Calculated properties

MnFeSn$_{4}$ (I422) | r²SCAN + SOC | magnetocrystalline anisotropy constant 0.046 MJ/m³ | magnetocrystalline energy 0.017 meV per magnetic atom
Ti5Co4Ir (P4/mmm) | r²SCAN + SOC | magnetocrystalline anisotropy constant -0.40 MJ/m³ | magnetocrystalline energy -0.085 meV per magnetic atom
Fe$_{4}$Ir$_{2}$AlSi (P-4m2) | r²SCAN + SOC | magnetocrystalline anisotropy constant 0.013 MJ/m³ | magnetocrystalline energy 0.0021 meV per magnetic atom
HfNi$_{12}$Ga$_{3}$ (P4/mmm) | r²SCAN + SOC | magnetocrystalline anisotropy constant -0.15 MJ/m³ | magnetocrystalline energy -0.025 meV per magnetic atom
NbNi2Pt8 (C2/m) | r²SCAN + SOC | magnetocrystalline anisotropy constant 0.76 MJ/m³ | magnetocrystalline energy 0.39 meV per magnetic atom | magnetocrystalline anisotropy field μ₀H_A 9.2 T | hardness parameter κ 4.71 | theoretical maximum energy product 9 kJ/m³
In$_{2}$CrWO$_{8}$ (Cmmm) | r²SCAN + SOC | magnetocrystalline anisotropy constant 0.15 MJ/m³ | magnetocrystalline energy 0.13 meV per magnetic atom
ordered Ni$_{7}$Ge$_{0.5}$Si$_{0.5}$ (P4/mmm) | r²SCAN + SOC | magnetocrystalline anisotropy constant -0.21 MJ/m³ | magnetocrystalline energy -0.018 meV per magnetic atom
K$_{2}$TcCl$_{6}$ (potassium hexachlorotechnetate) (Fm-3m) | r²SCAN + SOC | magnetocrystalline anisotropy constant 0.015 MJ/m³
MgFe$_{2}$Rh$_{3}$ (P4/mmm) | r²SCAN + SOC | magnetocrystalline anisotropy constant -0.22 MJ/m³ | magnetocrystalline energy -0.057 meV per magnetic atom
VAu$_{6}$Zn (P4/mmm) | r²SCAN + SOC | magnetocrystalline anisotropy constant 0.23 MJ/m³ | magnetocrystalline energy 0.19 meV per magnetic atom
FeCoGaSi (F-43m) | r²SCAN + SOC | magnetocrystalline anisotropy constant 0.55 MJ/m³ | magnetocrystalline energy 0.15 meV per magnetic atom
Sr4Fe3MoO12 (Im-3m) | r²SCAN + SOC | magnetocrystalline anisotropy constant 0.13 MJ/m³ | magnetocrystalline energy 0.063 meV per magnetic atom
V2RhPt5 (Pbam) | r²SCAN + SOC | magnetocrystalline anisotropy constant 0.38 MJ/m³ | magnetocrystalline energy 0.14 meV per magnetic atom
VCoNiPt (Pmmm) | r²SCAN + SOC | magnetocrystalline anisotropy constant 0.76 MJ/m³ | magnetocrystalline energy 0.12 meV per magnetic atom
Pd$_{14}$PtAg (Amm2) | r²SCAN + SOC | magnetocrystalline anisotropy constant 0.98 MJ/m³ | magnetocrystalline energy 0.099 meV per magnetic atom | magnetocrystalline anisotropy field μ₀H_A 9.0 T | hardness parameter κ 4.05 | theoretical maximum energy product 15 kJ/m³
quaternary Heusler MnFeCoGa | r²SCAN + SOC | magnetocrystalline anisotropy constant -0.37 MJ/m³ | magnetocrystalline energy -0.037 meV per magnetic atom
FeCo$_{14}$Ge (P4/mmm) | r²SCAN + SOC | magnetocrystalline anisotropy constant 0.16 MJ/m³ | magnetocrystalline energy 0.012 meV per magnetic atom | magnetocrystalline anisotropy field μ₀H_A 0.22 T | hardness parameter κ 0.25 | theoretical maximum energy product 284 kJ/m³
CrZn$_{2}$Ga (P4/mmm) | r²SCAN + SOC | magnetocrystalline anisotropy constant 0.11 MJ/m³ | magnetocrystalline energy 0.038 meV per magnetic atom
CrPaZrO6 (P-31c) | r²SCAN + SOC | magnetocrystalline anisotropy constant 0.14 MJ/m³ | magnetocrystalline energy 0.097 meV per magnetic atom | magnetocrystalline anisotropy field μ₀H_A 1.1 T | hardness parameter κ 1.34 | theoretical maximum energy product 19 kJ/m³
Ti$_{2}$FeNiPt$_{2}$Ga$_{2}$ (P-4m2) | r²SCAN + SOC | magnetocrystalline anisotropy constant -0.31 MJ/m³ | magnetocrystalline energy -0.21 meV per magnetic atom
TiFeCuGa (F-43m) | r²SCAN + SOC | magnetocrystalline anisotropy constant -0.21 MJ/m³ | magnetocrystalline energy -0.067 meV per magnetic atom
Sc3MnGa2 (Cmmm) | r²SCAN + SOC | magnetocrystalline anisotropy constant 0.054 MJ/m³ | magnetocrystalline energy 0.039 meV per magnetic atom | magnetocrystalline anisotropy field μ₀H_A 0.44 T | hardness parameter κ 0.85 | theoretical maximum energy product 19 kJ/m³
NiRh$_{8}$ (I4/mmm) | r²SCAN + SOC | magnetocrystalline anisotropy constant 0.026 MJ/m³ | magnetocrystalline energy 0.019 meV per magnetic atom
K3V2Cl9 (P63/mmc) | r²SCAN + SOC | magnetocrystalline anisotropy constant -0.15 MJ/m³ | magnetocrystalline energy -0.16 meV per magnetic atom
Ti$_{2}$CoIr$_{2}$AuAl$_{2}$ (P-4m2) | r²SCAN + SOC | magnetocrystalline anisotropy constant 0.81 MJ/m³ | magnetocrystalline energy 0.59 meV per magnetic atom
CaMg6VO8 (P4/mmm) | r²SCAN + SOC | magnetocrystalline anisotropy constant 0.0031 MJ/m³ | magnetocrystalline energy 0.0031 meV per magnetic atom
olivine iron phosphate | r²SCAN + SOC | magnetocrystalline anisotropy constant 0.061 MJ/m³ | magnetocrystalline energy 0.026 meV per magnetic atom
Mn$_{5}$Si$_{3}$ (I4/mcm) | r²SCAN + SOC | magnetocrystalline anisotropy constant 0.13 MJ/m³ | magnetocrystalline energy 0.017 meV per magnetic atom | magnetocrystalline anisotropy field μ₀H_A 0.21 T | hardness parameter κ 0.25 | theoretical maximum energy product 231 kJ/m³
V$_{4}$Fe$_{5}$Zn (P4/mmm) | r²SCAN + SOC | magnetocrystalline anisotropy constant -0.33 MJ/m³ | magnetocrystalline energy -0.029 meV per magnetic atom
Zr$_{3}$Co$_{2}$Ru (Cmmm) | r²SCAN + SOC | magnetocrystalline anisotropy constant 0.023 MJ/m³ | magnetocrystalline energy 0.0074 meV per magnetic atom | magnetocrystalline anisotropy field μ₀H_A 0.24 T | hardness parameter κ 0.68
Ni$_{2}$FeTe$_{2}$ (P2$_{1}$/m) | r²SCAN + SOC | magnetocrystalline anisotropy constant 0.97 MJ/m³ | magnetocrystalline energy 0.55 meV per magnetic atom | magnetocrystalline anisotropy field μ₀H_A 6.4 T | hardness parameter κ 2.89 | theoretical maximum energy product 29 kJ/m³
TaNi14In (P4/mmm) | r²SCAN + SOC | magnetocrystalline anisotropy constant 0.34 MJ/m³ | magnetocrystalline energy 0.096 meV per magnetic atom | magnetocrystalline anisotropy field μ₀H_A 2.0 T | hardness parameter κ 1.52 | theoretical maximum energy product 37 kJ/m³